wurtzite GaN in P63mc, vacancy of N, charge 0, spin 1/2, about Cs symmetry, nucleus: Ga with 4 N at 1.94 to 1.95 Å, 3.2 Å from the atom with the most spin
functional: DD-PBE0 on HSE06 geometries
⁶⁹Ga nuclear quadrupole coupling eQV_zz/h: 2.95 MHz
spin density integrated over the atom's Voronoi cell: 0.011 electrons

InGaZnO4 in P2/m, defect pair of a silicon dopant on a gallium site and a vacancy on the zinc sublattice, Ga and Zn ordered in rows, charge 0, spin 1/2, about C1 symmetry, nucleus: Ga with 5 O at 1.87 to 2.18 Å, 1.89 Å from the atom with the most spin
functional: DD-PBE0 on HSE06 geometries
remark: this charge is never the stable one
⁶⁹Ga nuclear quadrupole coupling eQV_zz/h: -11.4 MHz
spin density integrated over the atom's Voronoi cell: -0.009 electrons

monoclinic Ga2O3, carbon interstitial, charge +3, spin 1/2, about Cs symmetry, nucleus: Ga with 6 O at 1.92 to 2.10 Å, 4.59 Å from the atom with the most spin
functional: DFT-HSE06
remark: this charge is never the stable one
⁶⁹Ga nuclear quadrupole coupling eQV_zz/h: 14.6 MHz
nuclear quadrupole coupling asymmetry η: 0.54
spin density integrated over the atom's Voronoi cell: 0.002 electrons
Ns↑ − Ns↓ in the atom's PAW sphere: 0.001 electrons
integrated p spin density inside the atomic PAW sphere: 0.001 electrons

alpha-quartz SiO2 in P3_221, defect pair of a gallium dopant on a silicon site and the hydrogen interstitial, charge +1, spin 1/2, about C1 symmetry, nucleus: Ga with 4 O at 1.74 to 1.92 Å, part of the defect, 1.91 Å from the atom with the most spin
functional: DFT-HSE06
remark: HSE06, which gave the structure, may spread the hole too far
⁶⁹Ga nuclear quadrupole coupling eQV_zz/h: -56.9 MHz
nuclear quadrupole coupling asymmetry η: 0.42
spin density integrated over the atom's Voronoi cell: -0.007 electrons
Ns↑ − Ns↓ in the atom's PAW sphere: -0.005 electrons
integrated p spin density inside the atomic PAW sphere: -0.010 electrons
atomic d spin population ρd (PAW sphere): 0.005 electrons